First-principles data

Q: What does LDA give for the (001) surface plane of tetragonal Ta$_{2}$Mn (space group I4/mmm) (thickness t = 19.3 Å)?
A: The D(E) averaged from about 0.2 eV below to about 0.2 eV above E$_{F}$ is 0.772 states/eV per atom.

Q: What does r2SCAN give for the (010) surface plane of monoclinic ordered Ga$_{0.2}$Al$_{0.8}$P$_{0.4}$Sb$_{0.6}$ (space group Cm) (thickness t = 8.3 Å)?
A: The electron affinity (EA) is 4.1 eV.